Simulation summary

According to HISS, TaNbCo₄Al₆ (space group I4/mmm) has an atomic volume of 12.7 Å³/atom. At the r2SCAN+D3(BJ)-ATM level, BeZn₄S₃Te₂ (space group R3m) ((101̄0) plane strained biaxially by -2%) shows an atomic volume of 21.3 Å³/atom.